Simulation summary

At the HSE06 on r2SCAN geometries level, the 4H polytype of SiC (P6₃mc) with boron substituted for 2.78% of its carbon atoms (1.3×10²¹ dopants per cm³) (ordered array of neutral impurities on quasi-cubic (k) sites, 4 nearest-neighbor Si, pure host's r2SCAN lattice, local symmetry 3m, spin-orbit coupling neglected) (remark: not checked against measurements; another form is close in energy, and other methods may prefer it; unreliable, as the coarse k-mesh may polarize the carriers falsely; its carriers are neither clearly free nor bound) shows a conduction band edge spin splitting (minority minus majority) of 0.011 eV. At the LAK on r2SCAN+rVV10 geometries level, 2H-MoTe₂ (P63/mmc) with 12.5% of the Mo atoms replaced by Nb (1.6×10²¹ cm⁻³) (layered bulk crystal, periodic neutral dopants, pristine r2SCAN+rVV10 cell, no SOC) (remark: not checked against measurements) shows a conduction band edge spin splitting (minority minus majority) of 0.038 eV.